Simulation summary

Within r2SCAN+rVV10, Br2 Cl1 O1 Ta1 (C2/m) is found to have a per-atom electron population of the occupied Cl(3p) states of 5.3 and a chlorine 3p band centre (filled states only, valence band top at zero) of -2.26 eV.
B2 In1 O6 Sr1 (R-3) was studied in r2SCAN, where its bulk modulus B equals 101 GPa.
Cs4 O4 Po1 (P-1) was studied in r2SCAN+rVV10, where its energy offset between the first and second valence bands equals 0.01 eV.
YPd2Ag (Fm-3m) was studied in r2SCAN, where its nearest-neighbour bond length d(Pd–Ag) equals 2.88 Å and its nearest-neighbour bond length d(Y–Pd) equals 2.88 Å.